- HfMoSi [P-62m, hexagonal]: DFT (PBEsol) elastic stiffness constant C33 262.0 GPa, elastic stiffness constant C44 118.0 GPa, ν_VRH 0.290, longitudinal sound speed in the polycrystalline material 5.585 km/s, polycrystalline transverse sound velocity 3.038 km/s, Debye temperature Θ_D from the average sound velocity 399.3 K
- RhPt3Pd3 [R-3], (10-11) surface, 11.4 Å film: HSE06 hybrid DFT density of states within about 0.2 eV of the Fermi energy 1.044 states/eV per atom
- LaPtGa2 [Cmcm], (001) surface, 8.6 Å film: r²SCAN+SOC (remark: doubtful: it includes the strain energy of another functional's geometry) surface energy σ 1.29 J/m²
- PtSeTe [P21/m, monoclinic], (0 1 0)-oriented surface, 9.8 Å thick: HSE12 vacuum work function 5.14 eV